{"compound": "MoP", "space_group": "P-6m2", "system": "free-standing 3.02 nm thick (0001) film, 19 atomic layers, both faces Mo-terminated, with 5.5 H atoms/nm² adsorbed in an ordered layer on the top face, 300 K, current along [11-20], by projection on atomic spheres", "method": "DFT-r2SCAN", "fraction of the ballistic conductance carried by surface states (more than 75% of their weight within 5 Å of the surface) [%]": 13}